With PBE+D3(BJ), we obtain for the barium sodium sulfide BaNa2S2 (P-3m1) (fixed BaAg2S2 cell) (remark: doubtful: the cell isn't fully relaxed) an electron effective mass of 0.61 m_e.
Calculations on chalcopyrite InLiTe2 (I-42d) with PBE+D3(BJ) yield an electron effective mass of 0.17 m_e.
With r2SCAN, we obtain for the hafnium tin oxide Hf3SnO8 (P-4m2) (under an applied pressure of 4 GPa) an electron effective mass of 0.47 m_e.
Calculations on In3Ga2AlP6 (Cm) (+1% uniaxial strain along [100]) with PBEsol yield an electron effective mass of 0.10 m_e.
Calculations on GeO6Si2 (C2) (uniaxially strained by +1.6% along [001]) with LDA yield an electron effective mass of 0.59 m_e.
Calculations on Mg5PbS3Se3 (Cm) with PBEsol yield an electron effective mass of 0.34 m_e.
With PBE, we obtain for the barium strontium hafnium oxide BaSr2Hf3O9 (Cmmm) (fixed BaSr2Ti3O9 cell) an electron effective mass of 0.43 m_e.
With PBE+D3(BJ), we obtain for ordered InTe0.5Se0.5 (R3m) (under biaxial strain of -1.5% in the (0001) plane) (remark: doubtful: the gap is so narrow that the bands may be inverted) an electron effective mass of 0.06 m_e.
Calculations on MnMgSe2 (R3m) with PBE (remark: not the ground state) yield an electron effective mass of 2.93 m_e.
Calculations on 1T-HfS2 (P-3m1) (-1% uniaxial strain along [1-100]) with LDA (remark: doubtful) yield an electron effective mass of 0.49 m_e.
Calculations on WMo3Se8 (Imm2) (-0.8% biaxial strain in the (010) plane) with GFN1-xTB (tight binding) (remark: doubtful) yield an electron effective mass of 0.80 m_e.
With vdW-DF-cx, we obtain for Al3B5N8 (Pmm2) (at 3 GPa) an electron effective mass of 1.22 m_e.
With r²SCAN+rVV10, we obtain for BaSc2B2O7 (R32) an electron effective mass of 0.64 m_e.
Calculations on a nanosheet of copper tungsten sulfide Cu2WS4 (uniaxial strain εyy = +2%, y in-plane and ⊥ shortest lattice vector) with PBEsol yield an electron effective mass of 1.25 m_e.
Calculations on AsO5P (Cc) with r²SCAN+D3(BJ)-ATM yield an electron effective mass of 0.67 m_e.
Calculations on the lithium bismuth niobium oxide Li2BiNbO6 (Amm2) with PBE (remark: doubtful) yield an electron effective mass of 0.65 m_e.